Computed values

Task: estimate the GGA-PBEsol result for cubic MgZn3O4 (space group #221).
Answer: cell volume per atom 9.7 A^3/atom

Task: estimate the EAM (force field) result for the (101) face of tetragonal TiMo5 (space group #123) (12.0 Å slab).
Answer: surface energy γ 2.32 J/m^2